ordered Mg0.5Zn0.5La (P4/mmm, no. 123), (110)-oriented surface, 8.0 Å slab by vdW-DF-cx -> work function 2.47 eV
Sn2GeS2Se4, Bi dopant on a Sn site in a sheet, 7.14% Bi doping by PBEsol+D3(BJ) (remark: doubtful) -> work function 5.99 eV
GeP, Se dopant on a P site in a sheet, substituted fraction x = 1/24 by r2SCAN meta-GGA (remark: doubtful) -> work function 4.29 eV
Sc4Pt2CuZn, (11-20) film, about 9 Å thick ({110} on the underlying cubic axes), with Fe for the outermost Cu by GGA-PBEsol -> work function 3.61 eV
ordered Ba0.5Ca0.5Au (Fm-3m, no. 225), (110)-oriented surface, 5.3 Å slab by HSE06 hybrid DFT (remark: doubtful) -> work function 2.11 eV
MgRuGa, (100) film, about 10 Å thick (on the ordered crystal's own axes), with Al for the outermost Ga by N12 -> work function 4.00 eV
NiNb5 (Cmmm, no. 65), (100)-oriented surface, 9.1 Å slab by r2SCAN+rVV10 -> work function 4.45 eV
Al3Ru6NbTi2 (P-3m1, no. 164), (10-10)-oriented surface, 11.1 Å slab by r2SCAN+SOC -> work function 4.19 eV
LiO3 (Imm2, no. 44), (100)-oriented surface, 6.8 Å slab by DFT-LDA -> work function 5.30 eV
Rh2NiGe (Fm-3m), (110) surface, 8.3 Å film by r2SCAN meta-GGA -> work function 4.67 eV
Pt2CoW (I4/mmm, no. 139), (100)-oriented surface, 5.7 Å slab by GGA-PBEsol -> work function 5.25 eV
ordered Hf0.8Ti0.2Zn (P4/mmm, no. 123), (110)-oriented surface, 9.1 Å slab by r2SCAN meta-GGA -> work function 4.27 eV
Cu3Ag2 (P4/mmm, no. 123), (100)-oriented surface, 9.7 Å slab by r2SCAN meta-GGA -> work function 4.27 eV
Y2PdAs2 (P63mc), (10-10) surface, 3.7 Å film by r2SCAN meta-GGA -> work function 3.90 eV
Cu3Au2 (R-3m, no. 166), (0001)-oriented surface, 7.1 Å slab by r2SCAN meta-GGA (remark: doubtful) -> work function 4.74 eV
MoNbGe4 (C2/m, no. 12), (110)-oriented surface, 9.3 Å slab by rev-vdW-DF2 -> work function 4.93 eV
NbTi3 (Amm2, no. 38), (010)-oriented surface, 4.7 Å slab by GGA-PBEsol -> work function 3.50 eV
ZnAg4Ca5 (P4/mmm, no. 123), (110)-oriented surface, 5.2 Å slab by r2SCAN meta-GGA -> work function 2.72 eV
ZnPdLa3, (110)-oriented film, ca. 10 Å thick, in the ordered crystal's own setting by GGA-PBEsol -> work function 2.92 eV
CrHf2N3 (Immm, no. 71), (001)-oriented surface, 9.2 Å slab by GGA-PBEsol -> work function 3.52 eV
Zn2Rh2Mg (P4/mbm, no. 127), (100)-oriented surface, 6.9 Å slab by r2SCAN+SOC -> work function 4.33 eV
BaCd2 (Imma), (110) surface, 11.0 Å film by PBEsol+D3(BJ) -> work function 2.93 eV
RhIrLaAs2 (P4/nmm, no. 129), (100)-oriented surface, 6.5 Å slab by rev-vdW-DF2 -> work function 4.11 eV
MnS2, neutral S vacancy defect in a sheet, 36-atom supercell by GGA-PBEsol -> work function 5.62 eV
CoIr2Ru, (100)-oriented film, ~8 Å thick ({110} of the parent tetragonal lattice), outermost Ru replaced by Pt by HSE06 hybrid DFT (remark: doubtful) -> work function 5.04 eV
Zn3AgRh2 (Cmmm, no. 65), (010)-oriented surface, 12.7 Å slab by vdW-DF3-opt1 -> work function 5.03 eV
Y3Se2 (R-3c, no. 167), (10-11)-oriented surface, 14.2 Å slab by r2SCAN meta-GGA -> work function 2.97 eV
Ni2SrGe2 (I4/mmm, no. 139), (101)-oriented surface, 15.3 Å slab by GGA-PBEsol -> work function 4.38 eV
Mg4Zr5 (I4/mmm), (100) surface, 9.4 Å film by GGA-PBEsol -> work function 3.44 eV
Ti4CoGe3 (I4/mcm), (101) surface, 8.8 Å film by r2SCAN meta-GGA -> work function 4.08 eV
Ti3PN (Cmcm, no. 63), (110)-oriented surface, 6.0 Å slab by GGA-PBEsol -> work function 3.52 eV
Sc2CoAl3 (P63/mmc), (10-10) surface, 4.5 Å film by GGA-PBEsol -> work function 3.55 eV